DyBiSbAsSe6 (space group P21/m); r2SCAN+rVV10; volumetric mass density: 6.53 g cm⁻³; E_compound − E_competing phases: 37 meV atom⁻¹
orthorhombic KNa2PO4 (space group #33); PBEsol; volumetric mass density: 2.66 g cm⁻³; E_compound − E_competing phases: -5 meV atom⁻¹
AlSi2C2N (space group R3m); r²SCAN; volumetric mass density: 3.24 g cm⁻³; E_compound − E_competing phases: 36 meV atom⁻¹; cohesive energy (E_coh): 6.20 eV/atom
tetragonal Zr2Nb7Pb (space group #123); r²SCAN; volumetric mass density: 8.83 g cm⁻³; E_compound − E_competing phases: 75 meV atom⁻¹; cohesive energy (E_coh): 5.93 eV/atom; DOS at E_F: 1.08 per eV per atom
orthorhombic Ge7Se8 (space group #38); r2SCAN+rVV10; volumetric mass density: 4.73 g cm⁻³; E_compound − E_competing phases: 33 meV atom⁻¹; cohesive energy (E_coh): 3.55 eV/atom
cubic LiCuCr4Te8 (space group #216); r²SCAN; volumetric mass density: 5.97 g cm⁻³; E_compound − E_competing phases: 13 meV atom⁻¹; cohesive energy (E_coh): 3.17 eV/atom; DOS at E_F: 0.38 per eV per atom
orthorhombic LiPo4Te3 (space group #55); r2SCAN+rVV10; volumetric mass density: 7.62 g cm⁻³; E_compound − E_competing phases: 27 meV atom⁻¹; cohesive energy (E_coh): 2.55 eV/atom; DOS at E_F: 0.31 per eV per atom
orthorhombic ordered Ga0.5Al0.5I2 (space group #19); r²SCAN; volumetric mass density: 3.81 g cm⁻³; E_compound − E_competing phases: 4 meV atom⁻¹; cohesive energy (E_coh): 2.56 eV/atom
rhombohedral Mg3Hf2N4 (space group #166); PBEsol; volumetric mass density: 7.28 g cm⁻³; E_compound − E_competing phases: 49 meV atom⁻¹; DOS at E_F: 0.14 per eV per atom
monoclinic lithium peroxide (space group #12); r²SCAN; volumetric mass density: 2.02 g cm⁻³; E_compound − E_competing phases: 394 meV atom⁻¹; cohesive energy (E_coh): 3.34 eV/atom; vs measured: LiO (P63/mmc): density = 2.31 g/cm³
triclinic Cs5Ta4ReOF28 (space group #1); r2SCAN+rVV10; volumetric mass density: 5.12 g cm⁻³; E_compound − E_competing phases: 38 meV atom⁻¹; cohesive energy (E_coh): 5.22 eV/atom
hexagonal Co4Ni3Cu (space group #187); r²SCAN; volumetric mass density: 9.18 g cm⁻³; E_compound − E_competing phases: 74 meV atom⁻¹; cohesive energy (E_coh): 4.54 eV/atom; DOS at E_F: 0.80 per eV per atom
orthorhombic nickel selenate (space group #63); r2SCAN+U; volumetric mass density: 4.77 g cm⁻³; vs measured: density = 4.808 g/cm³ (NiSO4 type, 298 K, X-ray density, X-ray powder diffraction)
cubic TaNi2Zn (space group #225); r²SCAN; volumetric mass density: 11.77 g cm⁻³; E_compound − E_competing phases: 24 meV atom⁻¹; cohesive energy (E_coh): 4.94 eV/atom; DOS at E_F: 0.81 per eV per atom
tetragonal Ba2Y2Sc2HfRu2As2O8 (space group #139); LDA; volumetric mass density: 7.33 g cm⁻³; E_compound − E_competing phases: 41 meV atom⁻¹; DOS at E_F: 0.21 per eV per atom
rhombohedral neodymium aluminate (space group #167); r²SCAN; volumetric mass density: 6.87 g cm⁻³; E_compound − E_competing phases: -74 meV atom⁻¹; vs measured: density = 6.89 g/cm³ (perovskite, from unit-cell volume)
LaAsO (space group C2/m); r²SCAN; volumetric mass density: 6.02 g cm⁻³; E_compound − E_competing phases: 174 meV atom⁻¹; cohesive energy (E_coh): 5.57 eV/atom; DOS at E_F: 0.26 per eV per atom
orthorhombic CaCuPt2O6 (space group #65); r²SCAN; volumetric mass density: 8.48 g cm⁻³; E_compound − E_competing phases: -5 meV atom⁻¹; cohesive energy (E_coh): 4.69 eV/atom
tetragonal Zn2GeP2Se (space group #119); r²SCAN; volumetric mass density: 4.58 g cm⁻³; E_compound − E_competing phases: 29 meV atom⁻¹; cohesive energy (E_coh): 3.13 eV/atom
Hf3ZrC4 (space group Cmmm); r²SCAN; volumetric mass density: 11.09 g cm⁻³; E_compound − E_competing phases: 3 meV atom⁻¹; cohesive energy (E_coh): 7.97 eV/atom; DOS at E_F: 0.11 per eV per atom
Lu2GeI2 (space group R-3m); r2SCAN+D4; volumetric mass density: 7.21 g cm⁻³; E_compound − E_competing phases: -61 meV atom⁻¹
orthorhombic ZnGaSnAs3 (space group #20); r2SCAN+rVV10; volumetric mass density: 5.49 g cm⁻³; E_compound − E_competing phases: 5 meV atom⁻¹; cohesive energy (E_coh): 3.19 eV/atom
SrGe8 (space group P-3m1); HSE06; volumetric mass density: 5.16 g cm⁻³; E_compound − E_competing phases: 32 meV atom⁻¹
hexagonal ordered W0.5Mo0.5O2 (space group #187); r2SCAN+U; volumetric mass density: 7.97 g cm⁻³; E_compound − E_competing phases: 322 meV atom⁻¹